{"formula": "Si-N cleavage reaction in the SiN_x wet etch by aqueous H₂SO₄ (model cluster Si(NHSiH₃)₂(OH)-NHSiH₃)", "case": "associative mechanism, 3 additional explicit waters, preformed etchant complex at 1 mol/L", "xc": "ωB97M-V/SMD//B3LYP-D4", "remark": "this method missed its lab check; the change with temperature is unreliable; ωB97M-V's Si-N barriers are far below those from measured etch rates", "Gibbs free energy of activation ΔG‡ at 80 °C for the greatest climb from the reactants or any previously reached minimum [kJ mol⁻¹]": 30.8, "log₁₀(k_TST/s⁻¹) per bond (80 °C, [preassociated etchant] = 1 M)": 8.3, "Gibbs free energy of activation ΔG‡ at 160 °C for the greatest climb from the reactants or any previously reached minimum [kJ mol⁻¹]": 47.8, "log₁₀(k_TST/s⁻¹) per bond (160 °C, [preassociated etchant] = 1 M)": 7.2}
{"formula": "the aqueous cleavage of the Si-N bond of Si(OH)3-N(SiH3)2 (a cluster model of silicon nitride) by OH⁻ with N(CH3)4⁺", "case": "3 further explicit waters, etchant at 1 mol/L, its parts already together, associative path", "xc": "ωB97M-V/SMD//B3LYP-D4", "remark": "this method missed its lab check; the change with temperature is unreliable; ωB97M-V's Si-N barriers are far below those from measured etch rates", "Gibbs free energy of activation ΔG‡ at 80 °C for the greatest climb from the reactants or any previously reached minimum [kJ mol⁻¹]": 63.1, "log₁₀(k_TST/s⁻¹) per bond (80 °C, [preassociated etchant] = 1 M)": 3.5}